When a free-standing (010) film of 6 cation layers cut from non-polar orthorhombic (Pbcn) Hf0.5Zr0.5O2 (indexed on a 4.9 × 5.7 × 5.2 Å cell, Hf and Zr in alternate planes, bare) is calculated with r²SCAN+rVV10 (remark: not checked against measurements; the k-mesh can miss a band edge), the IE (higher-E$_{vac}$ face) is 7.26 eV, the depth of the valence band maximum below the lower of the two surface vacuum levels is 6.94 eV, the E$_{EA}$ on the high-vacuum-level side of the film is 3.40 eV, the χ (surface with lower E$_{vac}$) is 3.08 eV and the computed energy band gap (counting any surface states) is 3.86 eV.